Calculated properties

| Compound | Space group | Method | Result |
|---|---|---|---|
| barium lead oxide | Imma | r2SCAN meta-GGA | average electron effective mass 0.52 m_e |
| Mg2SiS4 | I-42m | r2SCAN meta-GGA | mean atoms-in-molecules (AIM) charge on Mg 1.68 e; mean atoms-in-molecules (AIM) charge on Si 2.72 e; mean atoms-in-molecules (AIM) charge on S -1.52 e |